Calculated properties

non-crystalline SiO$_2$ with 4.1 surface OH groups per square nanometer, (cyclopentadienyl)tris(dimethylamido)hafnium adsorbed on a full inhibitor layer of butylphosphonic acid (bound by BuPO3H2 + OH* → PC4H10O3* + H2O; 3.4 per nm²), in-plane cell area 1.45 nm², pressure of the gas 10 Pa by transition-state theory on rev-vdW-DF2//r2SCAN+rVV10 (remark: not checked against measurements; one patch of a glass that a learned potential made; the slab has a lower form; with estimated vibrations) => log10 of the equilibrium fractional coverage by the intact molecule, ignoring reactions (250 °C) -10.0
m-ZrO$_2$(-111) hydroxylated with 4.5 bridging OH nm⁻², MoO2Cl2 adsorbed on a full inhibitor layer of ethanol (bound by EtOH + OH* → C2H5O* + H2O; 4.5 per nm²), less one molecule per cell,, in-plane cell area 1.33 nm², pressure of the gas 10 Pa by transition-state theory on r2SCAN+rVV10 (remark: not checked against measurements; with estimated vibrations) => log10 of the equilibrium fractional coverage by the intact molecule, ignoring reactions (400 °C) 0.0
pristine Cu(111), MoCl5 adsorbed on a full inhibitor layer of 3-hexyne (bound by hexyne → C6H9* + ½ H2; 2.7 per nm²), in-plane cell area 1.48 nm², pressure of the gas 10 Pa by transition-state theory on optB88-vdW//r2SCAN+rVV10 (remark: not checked against measurements; with estimated vibrations) => log10 of the equilibrium fractional coverage by the intact molecule, ignoring reactions (400 °C) -0.7
a-Si$_3$N$_4$ surface bearing 4.3 NH$_2$ groups and 4.3 NH groups per nm², tetraisopropoxohafnium adsorbed on a full inhibitor layer of acetylacetone (enol) (bound by Hacac + NH2* → C5H7O2* + NH3; 3.4 per nm²), in-plane cell area 1.16 nm², pressure of the gas 10 Pa by transition-state theory on r2SCAN+rVV10 (remark: not checked against measurements; crowded by its periodic images; one patch of a glass that a learned potential made; the slab has a lower form; with estimated vibrations) => log10 of the equilibrium fractional coverage by the intact molecule, ignoring reactions (250 °C) -5.5